Simulation summary

1. reaction of the H₂Si moiety of H-capped cyclo-Si₂O₂ with HF: MP2 (PySCF) energy barrier 0.377 eV
2. SiO leaving H3Si-OSiF: ωB97M-V (Psi4) energy barrier 1.763 eV